r²SCAN run on Ti segregated at the Σ3 (111)[1-10] symmetric tilt grain boundary in fcc Ir, 0.77 nm² per solute atom (remark: only its sign was checked against measurements) finished: effect of solute on work of separation, per solute atom, Rice-Wang (positive = cohesion-enhancing, negative = embrittling), ground-state solute site on either fracture surface = -0.35 eV, ΔW_sep per unit area with the solute on its preferred fracture surface, at the most stable site = -0.07 J/m2